Simulation summary

dangling bond on a Ge atom bonded to three Ge, with added OH, near the interface of Al₂O₃ on Ge(001), 0.3 Å deep in Ge, interface 1, top Al₂O₃/Ge(001) interface
functional: HSE
remark: one site in one model; includes a wider rearrangement of the stack; the site was built around H, so may be tight; a lower structure may be missing; the passivant also bonds to other atoms; not checked against measurements
passivation reaction energy (exothermic negative), exchanging atoms with O₂ and H₂ gas molecules, Fermi level at mid-gap of germanium: -2.25 eV
reaction energy for passivation by H₂O with release of 1/2 H₂ (EF at Ge mid-gap, negative = exothermic): 0.36 eV